First-principles data

## K2SrHgCl6 (R3)
r²SCAN+rVV10 results
electric field gradient V_zz at Sr: 1.57 ×10²¹ V/m²
EFG asymmetry parameter η at the Sr site: 0.00
absolute value of eQV_zz/h at the strontium nucleus: 11.6 MHz
highest pure quadrupole resonance frequency of strontium: 1.93 MHz

## PdSnF₆ (P3̄1c)
HSE06 results
calculated lowest direct bandgap: 4.21 eV

## CoNi2Cu2 (P-3m1)
r2SCAN results
remark: metallic, and in good metals electrons carry most of the heat
bulk modulus divided by modulus of rigidity: 2.46
longitudinal sound velocity v_L: 5.72 km/s
transverse elastic wave velocity v_t: 2.94 km/s
Debye sound velocity v_D: 3.29 km/s
Debye characteristic temperature: 442 K
κ_L,min: 1.3 W/m-K

## Mn₃SnC (Pm3̄m)
r2SCAN results
mean net atomic charge of Mn from Bader analysis: 0.72 e
mean net atomic charge of Sn from Bader analysis: -0.48 e
mean net atomic charge of C from Bader analysis: -1.68 e

## Sr2PdPt3Ge4 (P-4m2)
r2SCAN results
cell volume per atom: 19.7 A^3/atom

## Na₂Au₂ThTe₄ (C2/m)
r²SCAN+rVV10 results
energy above hull (E_hull): 58 meV per atom
E_coh per atom: 3.78 eV atom⁻¹
density: 7.63 g/cm3
formation energy per atom including spin-orbit coupling: -0.853 eV atom⁻¹

## CsRbGa₂Cl₈ (R3̄)
r²SCAN+rVV10 results
average Bader volume of Cs: 37.7 Å3
average Bader volume of Rb: 29.8 Å3
average Bader volume of Ga: 10.9 Å3
average Bader volume of Cl: 35.0 Å3

## LiBaZr₂F₁₁ (I4/m)
r2SCAN results
occupation n_5p per Ba atom: 6.0
DOS-weighted average of E − E_VBM over occupied Ba 5p states: -8.33 eV
occupation n_4d per Zr atom: 1.5
DOS-weighted average of E − E_VBM over occupied Zr 4d states: -2.89 eV
occupation n_2p per F atom: 5.6
DOS-weighted average of E − E_VBM over occupied F 2p states: -1.52 eV

## Y₂PtAl₈ (P4/mmm)
r2SCAN results
formation enthalpy: -0.59 eV atom⁻¹

## Li₃PaU₂S₆ (C2/m)
r2SCAN results
average Bader volume of Li: 3.9 Å3
average Bader volume of Pa: 20.4 Å3
average Bader volume of U: 21.0 Å3
average Bader volume of S: 29.1 Å3

## HfNiIrIn (F-43m)
r2SCAN results
minimum hafnium–iridium bond distance d_min: 2.76 Å
minimum hafnium–nickel bond distance d_min: 2.76 Å
minimum nickel–indium bond distance d_min: 2.76 Å

## NiGaBO₄ (Cmcm)
r²SCAN+U results
DOS effective mass m_d* of the conduction band: 0.41 m0
effective density of states in the conduction band at room temperature: 6.5e+18 cm^-3
ΔE to next CB (same spin): 0.47 eV
effective hole mass: 2.1 m0
density of states effective mass of holes: 2.1 m0
VB effective density of states at room temperature: 7.4e+19 cm^-3

## Li3ScBr6 (C2)
r²SCAN+rVV10 results
minimum scandium–bromine bond distance d_min: 2.65 Å
minimum lithium–bromine bond distance d_min: 2.67 Å

## Ba₂SnTe₃ (P3̄m1)
r²SCAN+rVV10 results
cell volume per atom: 39.4 A^3/atom

## Y2Mg7 (Cmcm)
r2SCAN results
distance between nearest magnesium atoms: 2.92 Å
minimum yttrium–magnesium bond distance d_min: 3.42 Å

## CaNi (R3̄m)
r²SCAN+rVV10 results
stiffness matrix element C11: 87.6 GPa
stiffness matrix element C12: 28.5 GPa
stiffness matrix element C13: 13.7 GPa
stiffness matrix element C33: 48.1 GPa
stiffness matrix element C44: 7.6 GPa
stiffness matrix element C14: 3.2 GPa

## rubidium thiocyanate (Pnma)
r²SCAN+rVV10 results
b-axis electron effective mass: 0.64 m0
electron m* (∥ c): 0.66 m0
m_e* along a: 0.79 m0

## Pd₄PtAg₅ (P1̄)
r2SCAN results
average Bader volume of Pd: 16.1 Å3
average Bader volume of Pt: 18.2 Å3
average Bader volume of Ag: 15.5 Å3

## Cs6Au2BrCl3 (C2/m)
r²SCAN+rVV10 results
E(VB) − E(VB−1): 0.01 eV

## K₂NaIrF₆ (I4/m)
r2SCAN results
cell volume per atom: 14.7 A^3/atom

## RbPaNpO₆ (Imma)
r2SCAN results
minimum neptunium–oxygen bond distance d_min: 2.04 Å
minimum protactinium–oxygen bond distance d_min: 2.14 Å
minimum rubidium–oxygen bond distance d_min: 3.34 Å

## Ba4ZrOs3O12 (R-3m)
r2SCAN results
DOS effective mass m_d* of the conduction band: 11 m0
effective density of states in the conduction band at room temperature: 9.6e+20 cm^-3
ΔE to next CB (same spin): 0.00 eV
effective hole mass: 4.3 m0
density of states effective mass of holes: 6.8 m0
VB effective density of states at room temperature: 4.5e+20 cm^-3

## CuAg2In4 (C2/m)
r2SCAN results
stiffness matrix element C44: 22.0 GPa
stiffness matrix element C55: 27.0 GPa
stiffness matrix element C66: 19.5 GPa
stiffness matrix element C15: -4.7 GPa
stiffness matrix element C25: -1.2 GPa
stiffness matrix element C35: -5.8 GPa

## C15 CaNi₂ (Fd3̄m)
r2SCAN results
mean net atomic charge of Ca from Bader analysis: 1.25 e
mean net atomic charge of Ni from Bader analysis: -0.63 e